HSE06 hybrid DFT run on o-HfO2 (space group Pca21), nearest-neighbor Y_{Hf}–Ti_{Hf} pair, charge 0, spin 1/2, about C1 symmetry, nucleus: O with 3 Hf at 2.05 to 2.15 Å, 2.71 Å from the atom with the most spin (remark: a lower, rearranged state exists; the electron may be partly the host's own) finished: principal ¹⁷O hyperfine value (smallest in size) = 0.13 MHz, principal ¹⁷O hyperfine value (middle in size) = 0.34 MHz, principal ¹⁷O hyperfine value (largest in size) = -17.5 MHz, core-polarization part of the isotropic ¹⁷O hyperfine coupling = 4.85 MHz